## In-Ga-Zn oxide (amorphous, 4:2:3 metal atomic ratio), O atom (bonded to 2 In and 2 Ga; to 2 In and 1 Ga without the defect; 2.90 Å from the defect) at an O vacancy holding one H (charge -1; as H on metal; the missing O was bonded to 1 In, 1 Ga and 2 Zn; nearest metals Ga at 1.7 Å, Zn at 1.9 Å, Zn at 1.9 Å, In at 2.6 Å and Ga at 3.2 Å)
HSE06 on r2SCAN geometries results
remark: such values missed their lab check; a learned potential made the glass; metals trap two of the electrons, and in HSE06 such forms are almost never as stable as charge +1
oxygen-17 quadrupolar coupling C_Q: 2.84 MHz

## Ru on the Si site at the coincidence interface between tetragonal WSi2(110) and Ti-terminated TiN(111), interfacial solute density of one atom per 0.71 nm², 4:9 surface cells in coincidence at 0.2°, TiN side strained by 1.2% and 0.4%
DFT-PBEsol results
remark: the same calculation in r2SCAN missed its lab check; an idealized interface, with no sites tried inside the TiN; the conductor would break within itself first
Rice-Wang ΔW_sep per solute, solute retained on the cleaved TiN surface (< 0 embrittling): 1.25 eV

## baddeleyite (ZrO2), substitutional Nb impurity at the Zr site paired with a substitutional N impurity at the O site, charge +1, spin 1/2, on the O site with 3 Zr at a mean 2.09 Å, about C1 symmetry, nucleus: Zr with 6 O at 2.06 to 2.25 Å and 1 N at 2.19 Å, 2.19 Å from the atom with the most spin
DFT-HSE06 results
remark: hardly checked against measurements for such a metal; this charge is never the stable one; the isotropic part is numerically unsure by about 3 MHz; the isotropic part lacks core polarization
a_iso(⁹¹Zr): 11.3 MHz

## monoclinic HfO2, substitutional S impurity at the O site paired with a substitutional N impurity at the O site, charge-state-specific ground-state geometry
DFT-r2SCAN results
remark: not checked against measurements
lowest principal elastic dipole moment at charge +1 and EF = Ev (positive sign: defect expands the lattice): 3.8 eV
intermediate principal component of the defect elastic dipole in charge state +1, Fermi energy at the valence-band maximum, positive for a defect that expands the host: 11.5 eV
largest elastic dipole eigenvalue at charge +1, Fermi energy at the valence-band maximum (positive if the lattice expands): 19.8 eV